Computed values

Within SevenNet-l3i5 (machine-learned potential), AlYSi2O7 [C2] is found to have an isotropic shear modulus μ (Hill approximation) of 69.52 GPa, a Hill Young's modulus EH of 181.2 GPa, a Poisson's ratio (Hill) of 0.303, a speed of sound (longitudinal, polycrystalline) of 8.041 km/s, an isotropic aggregate VS of 4.273 km/s and a θD from elastic constants of 634.2 K.